Calculated properties

formula & symmetry & system & functional & remark & Griffith mode-I fracture toughness (lowest over the crack front's directions) [MPa m^0.5] & Griffith mode-I fracture toughness (highest over the crack front's directions) [MPa m^0.5] \\
\hline
C & Fd$\bar{3}$m & cleavage along the (311) plane & r2SCAN & this method missed its lab check; leaves out plastic flow and lattice trapping & 3.32 & 3.35 \\
Cu3Sn & Pmmn & cleavage on the (100) plane, D0a structure, axes b < c < a & r2SCAN & this method missed its lab check; leaves out plastic flow and lattice trapping & 0.52 & 0.59 \\